Computed values

Compound & Space group & System & Method & Remark & Result \\
\hline
orthorhombic NiCoTi2Si2 & Pmc2_1, orthorhombic & (010) surface plane, slab thickness = 6.9 Å & DFT (r2SCAN) & - & work function φ 3.83 eV \\
ZrCo4P2 & P42/mnm & (001) surface, 8.7 Å film & hybrid DFT (HSE06) & - & electronic density of states near the Fermi level (within about 0.2 eV) 0.217 states/eV per atom; DOS spin polarization near EF 10.03 %; maximum local spin moment 1.789 μB \\
Ga3AlP2As2 & Cmm2 & neutral P-on-Ga antisite (site 2 of 2), 32-atom cell, from the pure elements & PET-OMat-S (machine-learned potential) & - & ΔEf 2.41 eV \\
tetragonal Pt5Cr & P4/mmm, tetragonal & (110) surface plane, slab thickness = 7.7 Å & DFT (r2SCAN) & doubtful & surface energy γ 2.00 J m-2 \\
La2NiGa6 & Fm-3m & (110) surface, 6.2 Å film & MACE-MPA-0 (machine-learned potential) & - & surface energy γ 0.93 J m-2 \\
orthorhombic Pb4CaS5 & Immm, orthorhombic & neutral vacant sulfur site (site 1 of 3), 30-atom cell, chemical potentials of the pure elements & SevenNet-l3i5 (machine-learned potential) & - & ΔEf 2.13 eV \\
monoclinic ordered Ga0.8Al0.2As0.2Sb0.8 & Cm, monoclinic & (010) surface plane, slab thickness = 8.5 Å & TM & - & ionization energy 4.73 eV \\
orthorhombic Fe2LaPN & Cmcm, orthorhombic & (100) surface plane, slab thickness = 3.7 Å & hybrid DFT (HSE06) & - & electronic density of states near the Fermi level (within about 0.2 eV) 0.363 states/eV per atom \\
orthorhombic Cu10Ni3Co3 & Cmmm, orthorhombic & - & rMS-RPBEl & doubtful: it includes the strain energy of another functional's geometry & mixing enthalpy with respect to Fmmm Ni3Cu5 and Fmmm Co3Cu5 0.727 meV/atom \\
rhombohedral AgBC4P3N & R3m, rhombohedral & - & hybrid DFT (HSE06) & - & enthalpy of formation 0.79 eV per atom \\
AgTlO2 & R-3m & Au substituting for Ag, 6.25% Au & hybrid DFT (HSE06) & doubtful & electronic density of states near the Fermi level (within about 0.4 eV) 0.080 states/eV per atom \\
RbO2 & - & (100) film, about 10 Å thick, with K for the outermost Rb & DFT-PBEsol & - & work function φ 4.05 eV \\